Calculated properties

According to SCAN, tetragonal Zn₃Ni (I4/mmm) (remark: doubtful: it includes the strain energy of another functional's geometry) has an enthalpy of formation of -0.16 eV/atom.